- amorphous SiO2 with 4.1 OH per nm², reaction O-H* + HfCp2Cl2 → O-Hf(C5H5)Cl2* + CpH (HfCp2Cl2 = dichlorobis(cyclopentadienyl)hafnium) at a full inhibitor layer of acetic acid (bound by AcOH + OH* → C2H3O2* + H2O; 3.4 per nm²), less one molecule per cell,, 1.45 nm² cell, gas at 10 Pa: transition-state theory on HSE06-D3(BJ)//r²SCAN+rVV10 (remark: not checked against measurements; one patch of a glass that a learned potential made; the slab has a lower form; with estimated vibrations) log10 of the net rate per site in s⁻¹, ignoring competing reactions (150 °C) -13.1, log10 of the net rate per site in s⁻¹, ignoring competing reactions (250 °C) -11.2, log10 of the net rate per site in s⁻¹, ignoring competing reactions (350 °C) -9.9